Simulation summary

Q: What does r²SCAN give for a (1 1 0) slab of Zn4Pt5Fe (P4/mmm, #123) (7.9 Å thick)?
A: The work function is 4.76 eV.